Calculated properties

crystal & space group & case & method & remark & result \\
\hline
Co-Rh-Ni-Al compound Co$_4$RhNiAl$_6$ & Imm2 & - & v2-sregTM & doubtful: the average over energy may be far from the value at the Fermi level itself, and can even change the other way & near-Fermi-level density of states (DOS, window half-width ≈ 0.4 eV) 0.390 states/eV per atom \\
Ta-Mo-Fe compound Ta$_2$MoFe & Fm-3m & (110) slab, 8.8 Å thick layer & DFT-r2SCAN & - & workfunction 4.65 eV \\
Pt-Au compound PtAu$_3$ & Pmm2 & neutral Au-site vacancy (site 1 of 3), 32-atom simulation cell & DFT-PBEsol & - & near-Fermi-level density of states (DOS, window half-width ≈ 0.4 eV) 0.459 states/eV per atom \\
barium titanium oxide (BaTi$_4$O$_6$) & P4/mmm & neutral Ti-site vacancy (5-fold site), supercell size: 33 atoms, reference: pure elements & r2SCAN+D3(BJ)-ATM & - & formation energy E$_f$ 3.93 eV \\